Simulation summary

When a Zn<sub>Ga</sub> center in Zr<sub>4</sub>GaSb [#124] (1 of 4 replaced) is calculated with r2SCAN+SOC (remark: doubtful: it includes the strain energy of another functional's geometry), the substitution energy is 1.1 eV.

When Pb substituting for Sn (site 2 of 2) in MgGeSn2O6 [R3] (1 in 8) is calculated with DFT (PBEsol), the substitution energy is 2.5 eV.